When an O atom (bonded to 3 Ga; 3.87 Å from the defect) at interstitial H (charge -1; as a hydroxyl; nearest metals Zn at 2.5 Å, Ga at 2.5 Å, Zn at 2.5 Å, Ga at 2.6 Å and Ga at 3.0 Å) in amorphous Ga-Zn oxide (Ga:Zn = 1:1) is calculated with DFT-r2SCAN (remark: such values missed their lab check; a learned potential made the glass; metals trap two of the electrons; includes a lasting rearrangement of the glass), the electric quadrupole coupling constant C_Q of the O-17 nucleus is 4.82 MHz and the quadrupole asymmetry parameter η is 0.72.